monoclinic ZrO2 (space group P21/c), C on O's site next to La on Zr's site, charge 0, spin 1/2, on the O site with 4 Zr at a mean 2.21 Å, about C1 symmetry, nucleus: Zr with 6 O at 2.03 to 2.22 Å and 1 C at 2.54 Å, 2.54 Å from the atom with the most spin / HSE06 (remark: the isotropic part is numerically unsure by about 3 MHz; the isotropic part lacks core polarization) / ⁹¹Zr Fermi contact term A_iso: -49.6 MHz